{"formula": "AlLaCaO4(100) surface", "sg": "I4mm", "case": "film 5.6 angstroms in thickness", "xc": "vdW-DF-C09", "remark": "doubtful: it includes the strain energy of another functional's geometry", "surface energy [J/m²]": 1.81}
{"formula": "NaBiS2", "sg": "R-3m", "case": "(11-20) surface, 6.0 Å film", "xc": "PBE+D3(BJ)", "remark": "doubtful: it includes the strain energy of another functional's geometry", "surface energy [J/m²]": 0.93}
{"formula": "Cd2PI(11-20) surface", "sg": "P3m1", "case": "film 4.3 angstroms in thickness", "xc": "PBE", "remark": "doubtful: it includes the strain energy of another functional's geometry", "surface energy [J/m²]": 0.22}
{"formula": "Cu3Ni2(001) surface", "sg": "Immm", "case": "film 12.4 angstroms in thickness", "xc": "revPBE", "remark": "doubtful: it includes the strain energy of another functional's geometry", "surface energy [J/m²]": 1.46}